First-principles data

trirhenium nonabromide [R-3m, no. 166] | r2SCAN meta-GGA | r²SCAN bandgap excluding SOC 1.00 eV
C28H36O2S4Si2 [P-1] | r2SCAN meta-GGA | r²SCAN bandgap excluding SOC 0.38 eV
gamma-lead tetragermanate | r2SCAN meta-GGA | r²SCAN bandgap excluding SOC 4.34 eV
Ta2AgLaO7 [I-4m2, no. 119] | r2SCAN meta-GGA | r²SCAN bandgap excluding SOC 1.87 eV
InKSiSe2S [C2/m, no. 12] | r2SCAN meta-GGA | r²SCAN bandgap excluding SOC 1.68 eV
AuRb2Sb [Cmcm, no. 63] | r2SCAN meta-GGA | r²SCAN bandgap excluding SOC 1.39 eV
AgRb3Si4 [Pmmn, no. 59] | r2SCAN meta-GGA | r²SCAN bandgap excluding SOC 1.44 eV
Sr5B3O9Br [C2221, no. 20] | r2SCAN meta-GGA | r²SCAN bandgap excluding SOC 4.62 eV